HSE06 predicts that the MgLaCuP₂ (112̄0) surface (No. 156) (film 8.2 angstroms in thickness) has a calculated VBM–CBM gap of 1.41 eV.

DSH gives α-B (R-3m) a calculated largest Eg near the Fermi energy of 2.161 eV and a calculated E_gap (HOMO-LUMO) of 2.161 eV. In the lab, B (β-rhombohedral, R-3m) shows a band gap of 1.5 eV (approximate).

PBEsol gives a neutral Mo vacancy in MoO3 (Pnna) (32-atom cell) a mean outward displacement of first-shell atoms from the defect site of -0.480 angstrom and a largest displacement magnitude among host-lattice atoms of 1.741 angstrom.

r2SCAN+D3(BJ) gives nitrogen on the sulfur site (next to 3 Ta) in TaSn₂S₂Se₄ (No. 156) (1 in every 8 substituted) a density of states within about 0.4 eV of the Fermi energy of 0.240 states/eV per atom.

HSE06 gives Y₆LaSbO₁₂ (No. 148) a calculated VBM–CBM gap of 3.44 eV.

r2SCAN gives the Ta₂WN₃ (112̄0) surface (No. 187) (film 8.7 angstroms in thickness) a calculated VBM–CBM gap of 0.00 eV.

r2SCAN predicts that the (010) surface of MnP-type IrSi (Pnma) (8.1 Å film) has a density of states within about 0.2 eV of the Fermi energy of 0.445 states/eV per atom.

HSE06 gives the (110) surface of Heusler ScPd2In (Fm-3m) (4.6 Å film) (remark: doubtful: it includes the strain energy of another functional's geometry) an E_surf of 1.18 J m⁻².

HSE06 gives the (100) surface of MnAg3Se4 (I-42m) (11.7 Å film) a highest spin magnetic moment among all atomic sites of 3.920 μB.

r2SCAN predicts that the (110) surface of CsFe2Se3 (Cmcm) (22.1 Å film) has a net spin moment of 0.83 μ_B/atom.

PBEsol gives hafnium on the magnesium site in MgCu₂SiS₄ (No. 31) (1 in every 4 substituted) a calculated largest Eg near the Fermi energy of 1.457 eV and a calculated E_gap (HOMO-LUMO) of 0.163 eV. In the lab, undoped MgCu2SiS4 (orthorhombic, Pmn21) shows a band gap of 3.2 eV.

HSE06 gives the LaCuIrGe₂ (100) surface (No. 119) (film 6.3 angstroms in thickness) a calculated VBM–CBM gap of 0.00 eV.

PBEsol gives Mo substituting for Fe (next to 4 Fe and 4 Si) in Fe3Si (Fm-3m) (8.33% Mo) a density of states within about 0.4 eV of the Fermi energy of 0.882 states/eV per atom, a spin polarization near the Fermi level of 18.11 %, a net spin magnetic moment per cell of 15.36 μB and a highest spin magnetic moment among all atomic sites of 2.320 μB.

rVV10 gives a neutral cadmium self-interstitial in CdSn₂S₃ (No. 44) (30 atoms/cell) a density of states within about 0.4 eV of the Fermi energy of 0.082 states/eV per atom.

HSE06 gives Y6LuGaO (F-43m) (remark: doubtful: it includes the strain energy of another functional's geometry) a formation enthalpy of -0.74 eV atom⁻¹.

r2SCAN-L predicts that zinc on the gallium site (site 1 of 3) in InGa₃S₄ (No. 160) (1 in every 12 substituted) (remark: doubtful: it includes the strain energy of another functional's geometry) has a substitution energy of 0.76 eV.